DFT results

Task: estimate the phonons alone in r2SCAN, at 300 K result for ZnAl (space group P63/mmc).
Answer: electron mean free path λ at 300 K (r2SCAN) 12.7 nm

Task: estimate the r²SCAN result for RbLuO₂ (space group R-3m, No. 166).
Answer: me* 0.56 m_e

Task: estimate the r2SCAN+rVV10 result for 3R-TaSe2 (space group R3m).
Answer: width of the transparency window above the lowest plasmon 0.54 eV, hyperbolic bandwidth 0.24 eV, metric chroma (C*) 4, CIE 1976 lightness (L*) 62, color coordinate a* 1 and yellowness (b*) -4

Q: What does derived from HSE06 and from r2SCAN's bands fitted to HSE06's (with spin-orbit coupling) give for KGaSbH (space group P3m1, No. 156) (temperature: 300, bands: hse06, carriers: electrons, doping: 19)?
A: The computed fundamental gap including spin–orbit effects is 1.28 eV.

Task: estimate the r²SCAN result for Tl2Hg3S4 (space group C2/c).
Answer: ion-clamped dielectric constant (r²SCAN) 8.35

Q: What does r2SCAN, of the electrons alone, at long wavelengths give for NdNbO4 (space group C2/c)?
A: The refraction index is 2.098 and the double refraction is 0.102.

Q: What does r2SCAN+rVV10 give for YBeI (space group P-3m1, No. 164)?
A: The maximum local moment m_max is 0.06 μ_B, the magnetization is 0.04 T and the absolute value of the spin polarization at EF is 19 %.

Q: What does r²SCAN give for LiMgIn (space group P3m1, No. 156)?
A: The hyperbolic bandwidth is 0.00 eV, the metric chroma (C*) is 8, the CIE 1976 lightness (L*) is 87, the color coordinate a* is -2, the yellowness (b*) is -8 and the lowest plasma energy Ep over electric-field directions is 4.88 eV.

Task: estimate the r2SCAN+rVV10 result for InSb2S4I (space group C2/m).
Answer: DOS effective mass of electrons mde 1.10 m_e, minimum directional electron effective mass 0.17 m_e, largest principal value of the conduction-band effective mass tensor 5.15 m_e, splitting between the lowest and next conduction bands at the conduction band minimum 0.45 eV, valence-band DOS effective mass 2.88 m_e and smallest principal effective mass of holes 1.17 m_e

Q: What does PBEsol give for Al9Si (space group P4/m)?
A: The direction-averaged CLTE (PBEsol, full QHA, T = 300 K) is 26.5 10⁻⁶/K, the PBEsol thermal expansion mode cancellation ratio −α_neg/α_pos at 300 K is 0.0 % and the mismatch between the PBEsol mean linear thermal expansion coefficient at 300 K and 21 × 10⁻⁶ K⁻¹ is 1.9 10⁻⁶/K.

Task: estimate the phonons alone in PBEsol, at 300 K result for ScCuGe (space group P4/nmm, No. 129).
Answer: electron MFP at 300 K 11.3 nm

Q: What does HSE06 give for Y3InSb4O16 (space group P2)?
A: The magnetic moment is 0.00 Bohr magnetons per atom.